Q: What does LAK on r2SCAN geometries give for an O atom (bonded to 4 In at 2.15 to 2.32 Å) in In2O3 with an amorphous structure (quenched sample no. 1, free of defects) (remark: such values missed their lab check; a learned potential made the glass; the sign means little, as η is near 1)?
A: The ¹⁷O quadrupolar coupling constant C_Q is 1.27 MHz.

Q: What does LAK on r2SCAN geometries give for an O atom (bonded to 3 In and 1 Ga at 2.04 to 2.17 Å) in InGaZnO4 with an amorphous structure (quenched sample no. 6, free of defects) (remark: such values missed their lab check; a learned potential made the glass)?
A: The ¹⁷O quadrupolar coupling constant C_Q is 1.87 MHz.

Task: estimate the HSE06 on r2SCAN geometries result for an O atom (bonded to 3 In; 2.70 Å from the defect) at an O vacancy holding one H (charge +1; as H on metal; the missing O was bonded to 4 In; nearest metals In at 2.1 Å, In at 2.2 Å, In at 2.3 Å, In at 3.0 Å and Ga at 3.3 Å) in In-Ga-O in the amorphous phase (In:Ga at. ratio 3:1) (remark: such values missed their lab check; a learned potential made the glass).
Answer: ¹⁷O quadrupolar coupling constant C_Q 5.32 MHz

Q: What does r²SCAN give for an O atom (bonded to 3 In and 1 Ga; 3.51 Å from the defect) at an O vacancy (charge +2; the missing O was bonded to 4 In; nearest metals In at 2.1 Å, In at 2.4 Å, In at 2.6 Å, In at 2.6 Å and Zn at 3.4 Å) in amorphous 10:1:1 indium-gallium-zinc oxide (remark: such values missed their lab check; a learned potential made the glass; the sign means little, as η is near 1)?
A: The ¹⁷O quadrupolar coupling constant C_Q is -2.25 MHz and the asymmetry parameter of the nuclear quadrupole interaction is 0.91.

Task: estimate the r²SCAN result for an O atom (bonded to 3 In; 3.70 Å from the defect) at an O vacancy holding one H (charge -1; as H on metal; the missing O was bonded to 2 In, 1 Ga and 1 Zn; nearest metals Ga at 2.0 Å, In at 2.2 Å, In at 2.2 Å, Zn at 2.3 Å and In at 3.4 Å) in amorphous 5:1:3 indium-gallium-zinc oxide (remark: such values missed their lab check; a learned potential made the glass; it may ionize in a larger cell; metals trap two of the electrons, and in HSE06 such forms are almost never as stable as charge +1).
Answer: ¹⁷O quadrupolar coupling constant C_Q -3.78 MHz and asymmetry parameter of the nuclear quadrupole interaction 0.79

Task: estimate the r²SCAN result for an O atom (bonded to 2 Ga and 2 Zn; 3.08 Å from the defect) at an O vacancy holding one H (charge +1; as H on metal; the missing O was bonded to 3 Ga; nearest metals Ga at 1.9 Å, Ga at 2.4 Å, Ga at 2.6 Å, Ga at 3.0 Å and Zn at 3.3 Å) in Ga-Zn-O in the amorphous phase (Ga:Zn at. ratio 2:1) (remark: such values missed their lab check; a learned potential made the glass; includes a lasting rearrangement of the glass).
Answer: ¹⁷O quadrupolar coupling constant C_Q -3.30 MHz and asymmetry parameter of the nuclear quadrupole interaction 0.33

Task: estimate the HSE06 on r2SCAN geometries result for an O atom (bonded to 1 In, 1 Ga and 1 Zn at 1.83 to 2.12 Å) in amorphous 2:1:1 indium-gallium-zinc oxide (quenched sample no. 2, free of defects) (remark: such values missed their lab check; a learned potential made the glass).
Answer: ¹⁷O quadrupolar coupling constant C_Q 5.19 MHz

Task: estimate the r²SCAN result for an O atom (bonded to 2 Ga and 1 Zn; 3.11 Å from the defect) at an O vacancy (charge 0; the missing O was bonded to 3 Ga; nearest metals Ga at 1.6 Å, Ga at 1.6 Å, Ga at 2.4 Å, Ga at 3.2 Å and Zn at 3.4 Å) in amorphous In-Ga-Zn oxide (In:Ga:Zn = 1:2:1) (remark: such values missed their lab check; a learned potential made the glass).
Answer: ¹⁷O quadrupolar coupling constant C_Q 5.46 MHz and asymmetry parameter of the nuclear quadrupole interaction 0.52

Task: estimate the HSE06 on r2SCAN geometries result for an O atom (bonded to 3 In at 2.04 to 2.08 Å) in amorphous 3:1:2 indium-gallium-zinc oxide (quenched sample no. 3, free of defects) (remark: such values missed their lab check; a learned potential made the glass).
Answer: ¹⁷O quadrupolar coupling constant C_Q 4.46 MHz

Task: estimate the HSE06 on r2SCAN geometries result for an O atom (bonded to 4 Ga at 1.91 to 2.23 Å) in Ga2O3 with an amorphous structure (quenched sample no. 2, free of defects) (remark: such values missed their lab check; a learned potential made the glass).
Answer: ¹⁷O quadrupolar coupling constant C_Q -2.14 MHz

Q: What does HSE06 on r2SCAN geometries give for an O atom (bonded to 1 In and 3 Zn; 2.87 Å from the defect) at interstitial H (charge +1; as a hydroxyl; nearest metals Zn at 2.4 Å, Zn at 2.4 Å, Zn at 2.4 Å, In at 2.5 Å and In at 2.7 Å) in In-Zn-O in the amorphous phase (In:Zn at. ratio 1:3) (remark: such values missed their lab check; a learned potential made the glass)?
A: The ¹⁷O quadrupolar coupling constant C_Q is -2.74 MHz.

Task: estimate the r²SCAN result for an O atom (bonded to 1 Ga and 3 Zn; to 2 In and 2 Zn without the defect; 3.76 Å from the defect) at interstitial H (charge -1; as a hydroxyl; nearest metals In at 2.5 Å, In at 2.6 Å, In at 2.8 Å, Zn at 2.8 Å and Ga at 3.0 Å) in amorphous In-Ga-Zn oxide (In:Ga:Zn = 1:1:2) (remark: such values missed their lab check; a learned potential made the glass; metals trap two of the electrons, and in HSE06 such forms are almost never as stable as charge +1; includes a lasting rearrangement of the glass).
Answer: ¹⁷O quadrupolar coupling constant C_Q -2.61 MHz and asymmetry parameter of the nuclear quadrupole interaction 0.52